The band of the umbrella of CH3 bonded to O (2 modes per cell) at the reacting site after the step O-Hf(OMe)3* → O-HfH(OMe)2* + H2C=O (earlier: Hf(OMe)4 monomer binds at O-H and loses OMe as MeOH) on α-cristobalite SiO2(101) with 4.9 single silanols per nm² (1.6 nm² cell) was studied in DFT-PBEsol (remark: such values missed their lab check in r2SCAN+rVV10; another conformer than in r2SCAN+rVV10; the product may have lower forms), where its ω_harm (intensity-weighted mean) equals 1403 cm^-1. The band of the antisymmetric Hf-O stretch of O bonded to three Hf (the 3rd highest in wavenumber of 3 such; one mode per cell) at the reacting site after the step O-H* + O-HfCl3* → (O)2HfCl2* + HCl (earlier: HfCl4 binds at O-H and loses Cl as HCl; one surface proton had also moved) on hydroxylated monoclinic HfO2(001), with 7.6 bridging OH per nm² (1.1 nm² cell) was studied in rev-vdW-DF2 (remark: such values missed their lab check in r2SCAN+rVV10; the product may have lower forms; less sure, as it couples to atoms that were held), where its wave number (harmonic) equals 583 cm^-1.